Simulation summary

WNbS2Te2 (space group P-6m2, no. 187) was studied in PBE+D3(BJ), where its formation energy equals -0.62 eV/atom.

NaSr2SiBr (space group P4mm) was studied in r2SCAN, where its mean density of states in a window of roughly ±0.2 eV centred on E_F equals 0.127 states/eV per atom.

Within PET-MAD-S 1.6 (machine-learned potential), TiNbAlC (space group P-3m1, no. 164) (P-3m1 ordering, 17% unlike pairs) is found to have a volume per atom of 14.2 A^3/atom.

Within PET-OMat-S (machine-learned potential), Ni4Si3Ge (space group Pm) is found to have a volume per atom of 12.5 A^3/atom.